Relaxed structures from a DFT study of Ti on Hf's site in a stack of monoclinic HfO2(010) between TiN(001) electrodes with 7.5 more O per nm²

They can include metastable forms and reference structures, such as a clean host or a free molecule. Learned potentials proposed many of the starting structures, and made any amorphous part.

A periodic cell (Hf55N60O128Ti61), relaxed in r2SCAN:
304
Lattice="10.59 0 0 3.6134 10.0883 0 0.1705 -0.6816 30.7804" pbc="T T T"
Ti 1.584 4.241 0.026
Ti 3.896 5.968 0.046
Ti 12.761 8.482 0.038
Ti 3.3 1.722 0.162
N 10.098 4.836 0.212
N 5.961 5.485 0.238
N 8.296 7.23 0.152
N 9.593 0.369 0.335
N 1.228 2.164 0.318
N 7.579 3.095 0.332
N 3.597 3.852 0.295
N 12.44 6.373 0.26
N 4.27 7.976 0.338
N 10.713 8.886 0.252
N 6.588 9.697 0.346
N 5.312 1.428 0.352
Ti 10.03 4.718 2.132
Ti 8.328 7.222 2.1
Ti 7.7 3.013 2.233
Ti 9.461 0.492 2.291
N 7.4 0.91 2.255
Ti 5.353 1.333 2.334
N 3.272 1.743 2.349
Ti 1.182 2.173 2.311
N 12.102 4.277 2.273
N 8.025 5.141 2.296
Ti 5.987 5.536 2.283
N 3.908 5.947 2.306
Ti 12.416 6.377 2.312
N 12.751 8.466 2.322
Ti 10.667 8.902 2.256
Ti 6.606 9.679 2.324
N 0.935 0.046 2.366
N 9.746 2.61 2.389
N 5.644 3.444 2.389
Ti 3.62 3.858 2.365
N 10.358 6.8 2.38
N 6.304 7.609 2.386
Ti 4.25 8.037 2.366
N 8.646 9.297 2.364
Ti 12.082 4.29 4.433
Ti 0.91 0.068 4.485
N 9.446 0.489 4.459
Ti 7.393 0.908 4.471
N 5.34 1.326 4.484
Ti 3.287 1.746 4.458
N 1.215 2.176 4.458
Ti 9.737 2.624 4.459
N 7.706 3.022 4.485
Ti 5.673 3.438 4.491
N 3.584 3.854 4.467
N 10.062 4.7 4.453
Ti 8.042 5.11 4.485
N 5.98 5.526 4.473
Ti 3.905 5.952 4.471
N 12.42 6.378 4.471
Ti 10.358 6.794 4.458
N 8.338 7.204 4.489
Ti 6.318 7.614 4.509
N 4.226 8.05 4.476
Ti 12.727 8.465 4.452
N 10.694 8.882 4.458
Ti 8.663 9.28 4.484
N 6.596 9.728 4.486
N 0.924 0.072 6.594
Ti 9.434 0.482 6.609
N 3.262 1.769 6.577
Ti 1.205 2.224 6.619
N 9.754 2.606 6.579
N 5.649 3.438 6.621
Ti 3.559 3.867 6.577
N 12.096 4.294 6.557
N 8.042 5.104 6.563
Ti 5.984 5.527 6.632
N 3.901 5.957 6.636
N 10.374 6.763 6.647
Ti 4.19 8.046 6.578
N 12.756 8.46 6.554
N 8.654 9.293 6.554
Ti 6.627 9.73 6.633
N 7.387 0.905 6.688
Ti 5.325 1.323 6.653
Ti 7.734 3.001 6.688
Ti 12.413 6.368 6.66
N 6.298 7.626 6.669
Ti 10.7 8.89 6.711
Ti 10.073 4.681 6.844
Ti 8.369 7.185 6.814
N 9.475 0.386 8.591
N 5.194 1.446 8.608
N 1.223 2.205 8.598
N 3.54 3.928 8.605
N 4.214 8.052 8.648
N 10.821 8.81 8.612
N 6.582 9.738 8.627
N 7.687 3.017 8.69
N 5.959 5.532 8.682
N 12.439 6.42 8.705
N 8.301 7.067 8.731
Ti 0.898 0.094 8.783
N 10.105 4.672 8.79
Ti 5.64 3.422 8.905
Ti 3.913 5.935 8.898
Ti 6.224 7.664 8.924
Ti 7.484 0.842 9.031
Ti 3.162 1.95 9.174
Ti 10.377 6.884 9.305
Ti 12.804 8.396 9.27
Ti 9.686 2.624 9.515
Ti 12.143 4.16 9.479
Ti 7.99 5.103 9.593
Ti 8.328 9.835 9.701
O 6.432 0.342 10.49
O 1.055 0.388 10.53
O 8.642 1.302 10.614
O 2.73 3.049 10.687
O 5.566 3.311 10.683
O 3.742 0.838 10.791
O 10.897 3.098 10.828
O 3.932 5.879 10.83
O 11.318 7.825 10.818
O 6.053 7.941 10.822
O 9.331 6.186 10.876
O 8.619 3.741 10.989
O 11.972 5.309 11.016
O 13.644 8.418 11.021
O 6.907 5.535 11.081
O 8.544 8.604 11.121
Hf 4.812 9.122 11.943
Hf 10.271 4.726 11.991
Hf 5.167 4.777 12
Hf 12.867 6.816 12.14
Hf 10.263 9.156 12.059
Hf 7.59 7.072 12.217
Hf 2.993 1.952 12.384
Hf 8.324 2.11 12.404
O 6.815 0.857 13.039
O 1.485 0.771 13.066
O 4.44 3.265 13.277
O 11.374 5.884 13.326
O 6.103 5.979 13.329
O 9.752 3.293 13.436
O 3.485 5.682 13.44
O 6.359 8.436 13.403
O 11.673 8.354 13.408
O 1.845 3.228 13.54
O 7.085 3.346 13.49
O 8.751 5.737 13.474
O 3.683 8.224 13.456
O 9.033 8.278 13.51
O 9.404 0.824 13.629
O 4.129 0.811 13.683
Hf 11.033 1.937 14.446
Hf 5.72 1.966 14.42
Hf 4.93 7.012 14.567
Hf 10.245 6.97 14.569
Hf 3.078 4.201 14.893
Hf 8.369 4.222 14.925
Hf 7.6 9.281 14.915
Hf 12.897 9.255 14.881
O 0.39 0.227 15.592
O 5.702 0.251 15.592
O 4.728 5.308 15.674
O 10.016 5.302 15.717
O 4.306 2.831 15.945
O 1.656 2.835 16.031
O 6.956 2.842 15.981
O 9.604 2.826 16
O 6.157 7.916 15.974
O 11.467 7.895 15.979
O 3.497 7.88 16.055
O 8.798 7.885 16.064
O 8.332 0.252 16.339
O 12.703 5.333 16.274
O 7.397 5.353 16.284
O 3.036 0.269 16.366
Hf 5.739 4.221 17.053
Hf 11.045 4.215 17.08
Hf 4.935 9.295 17.079
Hf 10.227 9.287 17.066
Hf 3.06 2.003 17.515
Hf 8.354 1.955 17.49
Hf 7.521 7.013 17.509
Hf 12.817 6.987 17.513
O 1.343 0.928 18.185
O 6.635 0.906 18.186
O 5.813 5.935 18.207
O 11.119 5.937 18.21
O 4.493 3.34 18.49
O 9.791 3.339 18.535
O 7.139 3.357 18.606
O 3.659 8.353 18.56
O 6.304 8.397 18.603
O 8.959 8.398 18.562
O 11.609 8.39 18.604
O 1.887 3.394 18.696
O 8.468 5.928 18.93
O 3.981 0.892 18.959
O 9.287 0.889 18.956
O 3.154 5.858 18.971
Hf 5.673 1.98 19.635
Hf 4.87 6.984 19.65
Hf 10.171 7.003 19.648
Hf 11.011 1.97 19.662
Hf 8.39 4.22 20.078
Ti 3.095 4.302 20.119
Hf 7.578 9.268 20.077
Hf 12.873 9.268 20.081
O 0.39 0.226 20.761
O 5.664 0.257 20.783
O 4.753 5.272 20.776
O 10.099 5.292 20.799
O 6.936 2.832 21.131
O 4.253 2.888 21.122
O 6.139 7.858 21.11
O 11.444 7.858 21.121
O 1.65 2.81 21.156
O 9.593 2.823 21.166
O 3.5 7.874 21.215
O 8.795 7.882 21.196
O 2.198 5.244 21.443
O 3.024 0.226 21.547
O 8.315 0.229 21.543
O 7.414 5.3 21.49
Hf 5.729 4.219 22.21
Hf 11.04 4.186 22.206
Hf 4.931 9.257 22.242
Hf 10.216 9.263 22.236
Hf 3.045 1.957 22.629
Hf 8.334 1.935 22.668
Hf 7.531 7.006 22.656
Hf 12.836 7 22.666
O 1.331 0.876 23.371
O 6.627 0.869 23.398
O 11.199 5.868 23.408
O 5.875 5.884 23.455
O 4.48 3.331 23.661
O 9.772 3.333 23.658
O 6.329 8.388 23.717
O 8.976 8.385 23.729
O 11.628 8.368 23.737
O 1.818 3.318 23.757
O 7.102 3.316 23.755
O 3.672 8.382 23.768
O 3.262 5.901 24.024
O 8.575 5.899 23.994
O 3.974 0.907 24.131
O 9.257 0.88 24.132
Hf 10.969 1.948 24.82
Hf 5.667 1.958 24.848
Hf 4.909 7.018 24.833
Hf 10.211 6.986 24.794
Hf 3.048 4.211 25.16
Hf 8.321 4.247 25.158
Hf 7.537 9.29 25.286
Hf 12.849 9.257 25.307
O 10.828 0.32 26.04
O 5.553 0.307 26.103
O 9.533 2.94 26.215
O 9.823 5.479 26.246
O 11.486 7.873 26.227
O 6.137 7.989 26.195
O 1.619 2.789 26.326
O 6.893 2.865 26.324
O 4.294 2.996 26.266
O 4.495 5.538 26.278
O 8.824 7.922 26.282
O 12.465 5.249 26.389
O 7.196 5.339 26.394
O 3.54 7.955 26.441
O 8.146 0.271 26.689
O 2.88 0.363 26.663
Hf 10.248 9.105 27.321
Hf 4.986 9.268 27.342
Hf 10.979 4.151 27.514
Hf 5.704 4.404 27.585
Hf 8.304 2.063 27.669
Hf 2.813 6.446 27.726
Hf 8.298 6.497 27.732
Hf 3.167 2.102 27.786
O 10.024 2.617 28.603
O 11.665 5.689 28.641
O 4.926 2.805 28.703
O 6.598 5.913 28.706
O 9.952 7.479 28.734
O 9.24 5.035 28.845
O 0.625 0.295 28.933
O 1.925 3.282 28.904
O 7.251 3.398 28.909
O 4.048 5.343 28.891
O 7.674 8.124 28.894
O 13.005 7.914 29.038
O 5.25 8.171 29.037
O 6.315 -0.17 29.109
O 3.311 0.745 29.196
O 8.525 0.789 29.237
Ti 10.243 1.386 30.025
Ti 10.58 6.12 30.134
Ti 6.427 7.06 30.245
Ti 8.884 8.598 30.209
Ti 8.197 4.338 30.42
Ti 5.768 2.827 30.456
Ti 4.819 9.271 30.55
Ti 7.471 0.289 30.694

A periodic cell (Hf55N60O128Ti61), relaxed in HSE06:
304
Lattice="10.59 0 0 3.6134 10.0883 0 0.1705 -0.6816 30.7804" pbc="T T T"
Ti 1.629 4.253 0.056
Ti 3.912 5.939 0.08
Ti 12.74 8.455 0.072
Ti 3.291 1.741 0.192
N 10.096 4.875 0.241
N 5.98 5.508 0.248
N 8.292 7.261 0.178
N 1.224 2.151 0.343
N 3.593 3.847 0.315
N 12.435 6.381 0.284
N 10.722 8.862 0.282
N 9.618 0.347 0.36
N 5.305 1.419 0.377
N 7.55 3.107 0.364
N 4.282 7.979 0.369
N 6.562 9.694 0.376
Ti 10.005 4.736 2.107
Ti 8.334 7.239 2.102
N 7.4 0.913 2.239
Ti 9.465 0.489 2.27
Ti 5.351 1.307 2.334
Ti 1.172 2.196 2.335
Ti 7.676 2.988 2.284
N 12.095 4.28 2.274
N 8.028 5.153 2.309
Ti 5.992 5.576 2.329
N 3.912 5.94 2.306
Ti 12.424 6.35 2.347
N 12.757 8.463 2.339
Ti 10.681 8.926 2.29
N 0.934 0.045 2.392
N 3.271 1.751 2.364
N 9.752 2.606 2.401
N 5.636 3.445 2.398
Ti 3.662 3.864 2.408
N 10.355 6.789 2.41
N 6.309 7.61 2.395
Ti 4.233 8.025 2.39
N 8.639 9.304 2.387
Ti 6.603 9.657 2.352
Ti 12.061 4.274 4.425
Ti 0.898 0.089 4.482
N 9.445 0.484 4.459
Ti 7.394 0.907 4.47
N 5.343 1.33 4.483
Ti 3.3 1.722 4.46
N 1.215 2.166 4.457
Ti 9.723 2.635 4.452
N 7.708 3.034 4.481
Ti 5.685 3.435 4.488
N 3.579 3.849 4.465
N 10.065 4.695 4.452
Ti 8.048 5.109 4.484
N 5.985 5.518 4.471
Ti 3.907 5.952 4.47
N 12.416 6.384 4.472
Ti 10.353 6.794 4.458
N 8.336 7.208 4.489
Ti 6.34 7.63 4.516
N 4.232 8.054 4.478
Ti 12.717 8.465 4.453
N 10.694 8.868 4.461
Ti 8.678 9.268 4.491
N 6.596 9.736 4.485
N 3.264 1.769 6.549
N 12.092 4.292 6.547
N 8.046 5.114 6.531
Ti 4.15 8.038 6.534
N 12.765 8.457 6.544
N 8.649 9.296 6.542
N 0.927 0.063 6.579
Ti 9.437 0.506 6.61
Ti 1.209 2.246 6.591
N 9.762 2.598 6.554
N 5.644 3.44 6.602
Ti 3.579 3.877 6.553
Ti 5.977 5.552 6.598
N 3.899 5.962 6.635
Ti 12.41 6.326 6.612
N 10.373 6.749 6.631
Ti 6.639 9.707 6.609
N 7.388 0.901 6.704
Ti 5.322 1.324 6.674
Ti 7.72 2.977 6.654
N 6.306 7.622 6.667
Ti 10.725 8.913 6.658
Ti 10.067 4.664 6.84
Ti 8.395 7.169 6.838
N 9.482 0.393 8.566
N 5.17 1.467 8.583
N 1.251 2.208 8.566
N 3.529 3.924 8.573
N 4.219 8.055 8.628
N 10.853 8.794 8.579
N 6.587 9.75 8.601
N 7.678 3.041 8.66
N 5.965 5.523 8.657
N 12.421 6.395 8.694
N 8.304 7.027 8.701
Ti 0.907 0.074 8.753
N 10.111 4.642 8.764
Ti 5.663 3.447 8.871
Ti 3.898 5.964 8.865
Ti 6.179 7.651 8.894
Ti 7.509 0.786 8.987
Ti 3.136 1.998 9.136
Ti 12.853 8.384 9.218
Ti 10.445 6.921 9.265
Ti 9.66 2.647 9.516
Ti 12.131 4.199 9.454
Ti 7.995 5.145 9.571
Ti 8.283 9.868 9.705
O 6.427 0.313 10.424
O 1.05 0.375 10.487
O 8.622 1.318 10.577
O 2.699 3.055 10.648
O 5.557 3.337 10.636
O 3.732 0.872 10.764
O 10.878 3.11 10.787
O 3.912 5.882 10.8
O 9.33 6.191 10.827
O 11.309 7.822 10.809
O 6.044 7.943 10.797
O 8.616 3.747 10.963
O 11.959 5.302 10.993
O 6.913 5.543 11.048
O 13.643 8.415 10.988
O 8.525 8.621 11.087
Hf 4.803 9.127 11.913
Hf 10.25 4.742 11.963
Hf 5.157 4.795 11.956
Hf 10.252 9.159 12.025
Hf 12.859 6.826 12.111
Hf 7.58 7.086 12.188
Hf 2.982 1.974 12.365
Hf 8.322 2.115 12.38
O 1.471 0.79 13.027
O 6.798 0.871 12.987
O 4.444 3.279 13.244
O 11.36 5.904 13.289
O 6.09 5.995 13.287
O 9.753 3.299 13.413
O 3.478 5.694 13.425
O 3.672 8.231 13.434
O 6.35 8.444 13.386
O 11.658 8.37 13.396
O 1.852 3.228 13.544
O 7.098 3.335 13.489
O 8.748 5.744 13.454
O 9.02 8.28 13.478
O 9.392 0.839 13.626
O 4.114 0.832 13.673
Hf 11.03 1.94 14.436
Hf 5.719 1.971 14.401
Hf 4.926 7.019 14.545
Hf 10.239 6.979 14.548
Hf 3.086 4.213 14.882
Hf 8.377 4.226 14.911
Hf 7.597 9.292 14.896
Hf 12.895 9.26 14.866
O 0.391 0.229 15.576
O 5.706 0.253 15.566
O 4.736 5.314 15.655
O 10.024 5.307 15.698
O 4.309 2.843 15.929
O 1.658 2.846 16.03
O 9.606 2.837 15.992
O 6.959 2.851 15.974
O 3.497 7.89 16.043
O 6.157 7.925 15.959
O 8.795 7.899 16.049
O 11.465 7.901 15.967
O 8.332 0.252 16.336
O 12.708 5.335 16.272
O 7.403 5.354 16.278
O 3.036 0.271 16.362
Hf 5.745 4.226 17.043
Hf 11.047 4.223 17.074
Hf 4.938 9.3 17.071
Hf 10.228 9.292 17.056
Hf 3.06 2.007 17.509
Hf 8.354 1.956 17.484
Hf 7.521 7.015 17.499
Hf 12.816 6.99 17.505
O 1.346 0.933 18.18
O 6.637 0.909 18.179
O 5.818 5.939 18.2
O 11.123 5.942 18.204
O 4.504 3.331 18.475
O 9.797 3.335 18.532
O 7.144 3.353 18.605
O 3.66 8.346 18.556
O 6.305 8.394 18.597
O 8.96 8.393 18.555
O 11.608 8.387 18.601
O 1.896 3.392 18.709
O 8.47 5.932 18.93
O 3.983 0.895 18.959
O 9.29 0.893 18.958
O 3.155 5.856 18.974
Hf 5.67 1.978 19.633
Hf 4.869 6.982 19.648
Hf 10.168 7.001 19.648
Hf 11.012 1.968 19.666
Hf 8.391 4.224 20.078
Ti 3.097 4.318 20.125
Hf 7.579 9.272 20.076
Hf 12.874 9.272 20.082
O 0.387 0.223 20.763
O 5.662 0.255 20.783
O 4.747 5.268 20.773
O 10.096 5.29 20.802
O 6.931 2.835 21.135
O 4.242 2.9 21.121
O 6.138 7.862 21.109
O 11.443 7.863 21.123
O 1.64 2.807 21.173
O 9.587 2.83 21.174
O 3.498 7.878 21.222
O 8.793 7.887 21.201
O 2.198 5.236 21.444
O 7.408 5.296 21.495
O 3.02 0.223 21.553
O 8.313 0.226 21.552
Hf 5.726 4.216 22.217
Hf 11.036 4.182 22.217
Hf 10.217 9.263 22.243
Hf 4.933 9.255 22.25
Hf 3.039 1.955 22.636
Hf 8.331 1.931 22.679
Hf 7.527 6.999 22.662
Hf 12.832 6.995 22.673
O 1.332 0.873 23.381
O 6.627 0.869 23.403
O 11.195 5.868 23.413
O 5.868 5.883 23.456
O 4.478 3.321 23.671
O 9.773 3.319 23.674
O 6.327 8.378 23.722
O 8.974 8.374 23.737
O 11.626 8.359 23.744
O 1.817 3.311 23.775
O 7.101 3.311 23.768
O 3.669 8.37 23.78
O 3.254 5.896 24.043
O 8.567 5.895 24.014
O 3.973 0.905 24.149
O 9.253 0.879 24.158
Hf 10.971 1.937 24.84
Hf 4.9 7.007 24.844
Hf 10.203 6.982 24.807
Hf 5.668 1.953 24.863
Hf 3.051 4.206 25.183
Hf 8.326 4.238 25.18
Hf 7.539 9.288 25.297
Hf 12.85 9.252 25.325
O 5.561 0.295 26.109
O 10.84 0.299 26.052
O 9.544 2.938 26.247
O 11.471 7.885 26.227
O 6.128 7.989 26.193
O 1.627 2.781 26.346
O 6.906 2.851 26.337
O 4.303 2.991 26.288
O 4.501 5.526 26.293
O 9.826 5.473 26.265
O 8.822 7.916 26.304
O 12.478 5.233 26.432
O 7.21 5.321 26.431
O 3.535 7.94 26.473
O 2.89 0.345 26.701
O 8.157 0.26 26.735
Hf 10.247 9.101 27.344
Hf 4.995 9.245 27.362
Hf 10.988 4.137 27.545
Hf 5.712 4.395 27.614
Hf 8.313 2.059 27.703
Hf 3.176 2.097 27.816
Hf 2.823 6.427 27.77
Hf 8.319 6.482 27.76
O 10.042 2.6 28.638
O 4.927 2.807 28.735
O 11.659 5.682 28.675
O 6.61 5.921 28.728
O 9.954 7.473 28.759
O 1.934 3.28 28.929
O 7.259 3.401 28.919
O 9.242 5.03 28.893
O 4.069 5.339 28.921
O 7.693 8.113 28.934
O 0.636 0.263 28.963
O 6.334 -0.186 29.145
O 13.018 7.887 29.086
O 5.281 8.166 29.078
O 3.317 0.758 29.238
O 8.53 0.815 29.298
Ti 10.287 1.354 30.023
Ti 10.576 6.079 30.156
Ti 8.907 8.576 30.209
Ti 6.438 7.023 30.269
Ti 5.721 2.839 30.506
Ti 8.131 4.3 30.461
Ti 4.845 9.226 30.591
Ti 7.449 0.342 30.736

A periodic cell (Hf55N60O128Ti61, net moment 1.6 μB), relaxed in HSE06:
304
Lattice="10.59 0 0 3.6134 10.0883 0 0.1705 -0.6816 30.7804" pbc="T T T"
Ti 1.635 4.278 0.028
Ti 3.898 5.925 0.053
Ti 12.731 8.435 0.069
Ti 3.288 1.729 0.175
N 10.101 4.87 0.24
N 8.274 7.278 0.182
N 1.228 2.139 0.349
N 3.588 3.847 0.328
N 5.989 5.497 0.256
N 12.45 6.368 0.281
N 10.73 8.81 0.287
N 9.582 0.357 0.362
N 5.304 1.41 0.376
N 7.587 3.07 0.356
N 4.282 7.974 0.373
N 6.543 9.709 0.378
Ti 10.007 4.739 2.084
Ti 8.326 7.229 2.099
Ti 9.478 0.45 2.271
N 7.397 0.89 2.257
Ti 5.358 1.293 2.3
Ti 1.145 2.205 2.309
Ti 7.674 2.986 2.333
N 12.092 4.263 2.287
N 8.027 5.148 2.306
Ti 5.991 5.563 2.283
N 3.925 5.925 2.313
N 12.759 8.463 2.342
Ti 10.655 8.909 2.261
N 0.917 0.056 2.389
N 3.274 1.755 2.365
N 9.765 2.59 2.403
N 5.636 3.441 2.386
Ti 3.678 3.832 2.4
Ti 12.433 6.356 2.375
N 10.348 6.786 2.41
N 6.304 7.597 2.401
Ti 4.253 8.014 2.361
N 8.651 9.295 2.373
Ti 6.594 9.686 2.373
Ti 12.066 4.329 4.428
Ti 0.938 0.015 4.489
N 9.433 0.481 4.466
Ti 7.396 0.944 4.478
N 5.346 1.315 4.481
Ti 3.294 1.675 4.46
N 1.227 2.155 4.454
Ti 9.711 2.65 4.457
N 7.715 3.022 4.474
Ti 5.702 3.388 4.486
N 3.576 3.854 4.459
N 10.061 4.69 4.457
Ti 8.046 5.071 4.482
N 5.986 5.507 4.475
Ti 3.9 5.988 4.476
N 12.413 6.372 4.477
Ti 10.366 6.753 4.458
N 8.332 7.205 4.488
Ti 6.343 7.66 4.505
N 4.229 8.042 4.473
Ti 12.713 8.403 4.455
N 10.704 8.861 4.457
Ti 8.637 9.289 4.493
N 6.598 9.716 4.484
N 12.091 4.273 6.537
N 8.045 5.108 6.537
N 12.77 8.46 6.543
N 8.665 9.283 6.549
N 0.916 0.07 6.586
Ti 9.465 0.469 6.608
N 3.263 1.77 6.552
Ti 1.198 2.256 6.615
N 9.775 2.587 6.551
Ti 7.707 2.975 6.605
N 5.641 3.434 6.605
Ti 3.596 3.846 6.562
Ti 5.976 5.536 6.635
N 3.911 5.944 6.63
Ti 12.421 6.336 6.587
N 10.368 6.748 6.637
Ti 4.175 8.021 6.557
Ti 6.623 9.724 6.585
N 7.389 0.878 6.686
Ti 5.321 1.311 6.695
N 6.302 7.604 6.652
Ti 10.7 8.904 6.689
Ti 8.387 7.16 6.84
Ti 10.062 4.665 6.861
N 9.482 0.402 8.569
N 5.167 1.467 8.583
N 1.259 2.196 8.565
N 3.521 3.922 8.567
N 5.967 5.504 8.637
N 4.227 8.047 8.626
N 10.861 8.782 8.572
N 6.592 9.724 8.608
N 7.68 3.002 8.665
N 12.428 6.372 8.702
N 8.293 7.025 8.703
Ti 0.911 0.05 8.764
N 10.121 4.639 8.764
Ti 5.698 3.424 8.88
Ti 3.889 5.963 8.876
Ti 6.194 7.672 8.932
Ti 7.526 0.803 8.995
Ti 3.13 2.006 9.146
Ti 12.845 8.384 9.236
Ti 10.461 6.914 9.265
Ti 9.661 2.632 9.53
Ti 12.128 4.221 9.474
Ti 8.008 5.15 9.604
Ti 8.284 9.865 9.725
O 6.436 0.302 10.416
O 1.051 0.372 10.49
O 8.631 1.318 10.59
O 2.702 3.055 10.646
O 5.57 3.343 10.636
O 3.732 0.876 10.764
O 10.882 3.116 10.787
O 3.928 5.875 10.782
O 9.343 6.181 10.817
O 11.309 7.822 10.804
O 6.038 7.949 10.799
O 8.619 3.749 10.961
O 11.966 5.305 11.006
O 6.915 5.557 11.043
O 13.645 8.413 10.992
O 8.524 8.613 11.087
Hf 4.796 9.13 11.936
Hf 10.254 4.74 11.984
Hf 5.15 4.793 11.975
Hf 10.253 9.158 12.037
Hf 12.851 6.847 12.145
Hf 7.58 7.089 12.219
Hf 2.971 1.973 12.377
Hf 8.308 2.115 12.395
O 1.459 0.786 13.03
O 6.783 0.87 12.986
O 4.433 3.273 13.237
O 11.352 5.911 13.298
O 6.083 6.001 13.287
O 9.739 3.298 13.413
O 3.478 5.681 13.403
O 8.739 5.738 13.439
O 3.665 8.217 13.432
O 6.349 8.449 13.379
O 11.668 8.371 13.378
O 1.831 3.235 13.517
O 7.079 3.339 13.486
O 9.019 8.275 13.476
O 9.376 0.838 13.625
O 4.1 0.833 13.674
Hf 11.016 1.943 14.444
Hf 5.702 1.974 14.416
Hf 4.913 7.012 14.566
Hf 10.226 6.976 14.572
Hf 3.062 4.207 14.885
Hf 8.362 4.225 14.924
Hf 7.586 9.297 14.912
Hf 12.883 9.268 14.883
O 0.381 0.225 15.57
O 5.696 0.253 15.563
O 4.714 5.309 15.652
O 9.996 5.308 15.693
O 4.294 2.842 15.926
O 11.451 7.922 15.947
O 1.648 2.839 15.991
O 9.595 2.834 15.989
O 6.946 2.855 15.972
O 3.489 7.886 16.035
O 6.15 7.922 15.951
O 8.785 7.901 16.047
O 12.678 5.342 16.24
O 8.324 0.261 16.336
O 7.382 5.358 16.268
O 3.025 0.271 16.358
Hf 5.729 4.226 17.057
Hf 11.044 4.208 17.086
Hf 4.929 9.294 17.082
Hf 10.223 9.296 17.067
Hf 3.035 2.003 17.519
Hf 8.337 1.962 17.498
Hf 7.515 7.012 17.509
Hf 12.817 6.984 17.513
O 1.338 0.908 18.183
O 6.625 0.914 18.175
O 5.822 5.938 18.196
O 11.108 5.948 18.187
O 4.478 3.326 18.478
O 9.754 3.344 18.527
O 1.804 3.366 18.605
O 7.117 3.361 18.607
O 3.652 8.381 18.552
O 6.303 8.391 18.593
O 8.955 8.394 18.552
O 11.603 8.392 18.595
O 3.18 5.895 18.904
O 8.461 5.938 18.935
O 3.971 0.897 18.967
O 9.279 0.903 18.96
Hf 10.171 7.004 19.647
Hf 5.66 1.983 19.653
Hf 11.007 1.982 19.659
Hf 4.851 6.97 19.651
Hf 8.393 4.225 20.082
Ti 3.137 4.274 20.081
Hf 7.578 9.27 20.077
Hf 12.88 9.276 20.079
O 0.392 0.232 20.759
O 5.677 0.243 20.767
O 4.794 5.313 20.815
O 10.099 5.297 20.789
O 6.964 2.842 21.131
O 6.146 7.873 21.113
O 11.444 7.873 21.119
O 1.657 2.787 21.162
O 9.606 2.838 21.169
O 4.324 2.854 21.172
O 3.499 7.892 21.222
O 8.8 7.888 21.205
O 2.179 5.253 21.54
O 7.441 5.295 21.525
O 3.035 0.222 21.564
O 8.323 0.233 21.557
Hf 5.733 4.23 22.209
Hf 11.077 4.211 22.194
Hf 4.934 9.263 22.241
Hf 10.228 9.268 22.238
Hf 3.052 1.966 22.619
Hf 8.346 1.946 22.664
Hf 7.528 7.011 22.659
Hf 12.833 6.961 22.651
O 1.339 0.874 23.381
O 6.633 0.881 23.397
O 5.881 5.891 23.479
O 11.182 5.869 23.452
O 4.486 3.349 23.696
O 9.782 3.332 23.677
O 6.332 8.388 23.732
O 8.974 8.395 23.743
O 11.622 8.366 23.749
O 1.827 3.308 23.784
O 7.114 3.312 23.776
O 3.684 8.388 23.789
O 8.568 5.923 24.035
O 3.259 5.925 24.085
O 3.981 0.922 24.155
O 9.263 0.889 24.153
Hf 10.98 1.943 24.817
Hf 5.677 1.96 24.844
Hf 4.913 7.024 24.839
Hf 10.212 7.005 24.804
Hf 3.061 4.215 25.162
Hf 8.34 4.251 25.154
Hf 7.547 9.297 25.285
Hf 12.861 9.253 25.298
O 5.565 0.31 26.114
O 10.843 0.313 26.055
O 9.552 2.957 26.247
O 11.485 7.893 26.242
O 6.139 8.002 26.207
O 6.902 2.861 26.343
O 4.311 3.018 26.3
O 9.828 5.492 26.286
O 4.503 5.552 26.325
O 8.827 7.935 26.316
O 1.627 2.784 26.354
O 12.482 5.232 26.437
O 7.216 5.32 26.431
O 3.54 7.957 26.481
O 8.157 0.276 26.711
O 2.893 0.36 26.698
Hf 10.258 9.119 27.332
Hf 4.996 9.261 27.349
Hf 10.99 4.146 27.518
Hf 5.717 4.383 27.583
Hf 8.323 2.065 27.671
Hf 2.834 6.434 27.745
Hf 8.32 6.485 27.743
Hf 3.176 2.106 27.792
O 10.042 2.616 28.642
O 4.929 2.808 28.731
O 11.658 5.683 28.676
O 6.61 5.922 28.731
O 9.953 7.478 28.763
O 1.938 3.28 28.934
O 7.266 3.387 28.918
O 9.232 5.041 28.905
O 4.061 5.34 28.932
O 7.697 8.116 28.946
O 0.64 0.269 28.97
O 13.025 7.878 29.095
O 5.286 8.181 29.082
O 6.362 -0.188 29.155
O 3.327 0.767 29.23
O 8.555 0.802 29.259
Ti 10.281 1.368 30.005
Ti 10.568 6.082 30.128
Ti 6.458 7.024 30.249
Ti 8.928 8.581 30.202
Ti 5.736 2.804 30.478
Ti 8.122 4.267 30.455
Ti 4.845 9.226 30.584
Ti 7.497 0.383 30.723
